Simulation summary

Compound & System & Method & Remark & Result \\
\hline
W(110) (clean surface) & dimethylbis(methylcyclopentadienyl)hafnium adsorbed on a full inhibitor layer of aniline (bound by aniline → C6H6N* + ½ H2; 2.0 per nm²), 1.48 nm² cell, gas at 10 Pa & transition-state theory on optB88-vdW//r²SCAN+rVV10 & not checked against measurements; with estimated vibrations & log10 of the equilibrium site occupancy (fraction of sites) by the intact molecule at 250 °C, neglecting reactions -4.1 \\
bare Ru(0001) & (1-ethyl-1,4-cyclohexadiene)(ethylbenzene)ruthenium adsorbed on a full inhibitor layer of aniline (bound by aniline → C6H6N* + ½ H2; 1.9 per nm²), less one molecule per cell,, 1.57 nm² cell, gas at 10 Pa & transition-state theory on rev-vdW-DF2//r²SCAN+rVV10 & not checked against measurements; with estimated vibrations & log10 of the equilibrium site occupancy (fraction of sites) by the intact molecule at 250 °C, neglecting reactions 0.0 \\
a-Si₃N₄ slab terminated by NH₂ (4.3 nm⁻²) and NH (4.3 nm⁻²) & MoO2Cl2 adsorbed on a full inhibitor layer of butanoic acid (bound by nPrCOOH + NH2* → C4H7O2* + NH3; 4.3 per nm²), 1.16 nm² cell, gas at 10 Pa & transition-state theory on r²SCAN+rVV10 & not checked against measurements; one patch of a glass that a learned potential made; the slab has a lower form; with estimated vibrations & log10 of the equilibrium site occupancy (fraction of sites) by the intact molecule at 400 °C, neglecting reactions -6.1 \\
amorphous SiO2 with 4.1 OH per nm² & W(CO)6 adsorbed, 1.45 nm² cell, gas at 10 Pa & transition-state theory on HSE06-D3(BJ)//r²SCAN+rVV10 & not checked against measurements; one patch of a glass that a learned potential made; the slab has a lower form & log10 of the equilibrium site occupancy (fraction of sites) by the intact molecule at 250 °C, neglecting reactions -5.8 \\